Calculated properties

formula, space group, functional, remark, "energy of mixing ΔE_mix (reference states: BaSiF6 and BaSiCl6, both in space group Fm-3m) [meV atom⁻¹]"
BaCl4F2Si, I4/mmm, rSCAN, doubtful: it includes the strain energy of another functional's geometry, -14.21